Simulation summary

hcp V in P6₃/mmc
functional: AM05
electronic DOS in a window of about ±0.2 eV centered on the Fermi energy: 1.693 states/eV per atom

Ga₂NP in P3m1
functional: r2SCAN
mean atomic volume: 15.6 Å3/atom

MoSe₂Te₂W in P6̄m2, biaxially strained by +1% in the (0001) plane
functional: r2SCAN+D3(BJ)
strain component in the direction normal to (0001): -0.453 %

HTlO2 in Pa-3
functional: PET-OMat-S+D3(BJ) (machine-learned potential)
Voigt–Reuss–Hill shear modulus: 34.52 GPa
E_Hill: 94.58 GPa
C11: 162.1 GPa
C12: 100.7 GPa
C44: 37.34 GPa
Poisson's ratio (Hill): 0.370

BSb, ultrathin sheet, -1% equibiaxial in-plane strain
functional: r2SCAN
strain energy: 5.721 meV atom⁻¹
avg. in-plane σ2D (tension > 0): -1.444 N/m

FeNi₄Pd₂Pt in Pmm2, biaxially strained by +1% in the (010) plane
functional: PBEsol
maximum first-shell bond length around platinum: 2.750 Å
strain component in the direction normal to (010): -1.182 %

SeSn₂Te₂Zn in P3̄m1
functional: PET-OMAD-S (machine-learned potential)
ΔHf: -0.30 eV atom⁻¹

Na4MoWO8 in F-43m, +1.2% uniaxial strain along [110]
functional: HSE06@PBE
computed band gap: 6.36 eV

Gd₂Lu₃Tl₃ in P6₃/mcm
functional: PBE+U
ΔHf: -0.24 eV atom⁻¹

ordered Cd₀.₅Zn₀.₅S in P6₃mc, biaxially strained by +2% in the (101̄0) plane, cell otherwise fixed
functional: PBEsol
remark: doubtful
total (electronic + ionic) dielectric constant: 10.2

Al₂C₄Hf₃Ta₃ in P3m1
functional: r2SCAN
mean atomic volume: 14.2 Å3/atom

GaBAsSb in R3m
functional: SevenNet-l3i5 (machine-learned potential)
mean atomic volume: 20.8 Å3/atom

GaLi₂Ni₃ in R3̄m
functional: PBE
remark: doubtful: it includes the strain energy of another functional's geometry
ΔHf: -0.17 eV atom⁻¹

MoS₃SeW in P3m1
functional: PBEsol
remark: doubtful: it includes the strain energy of another functional's geometry
ΔHf: -0.92 eV atom⁻¹

WMo3Se8 in Pmm2, -3.6% biaxial strain in the (010) plane, other dimensions held
functional: rev-vdW-DF2
strain energy: 40.68 meV atom⁻¹
mean in-plane stress σ∥ (positive = tensile): -9.291 GPa

As2S3, sheet, +2% uniaxial strain in its plane, at right angles to a shortest lattice vector, other dimensions held
functional: PBEsol
electron affinity: 3.88 eV